DFT results

Within r²SCAN, Sr2Y2CP2 (space group P4/mmm) is found to have a formation energy of -1.1 eV/atom.

Within rev-vdW-DF2, K₂NaI₂ (space group P4/nmm) is found to have a formation energy of -1.2 eV/atom.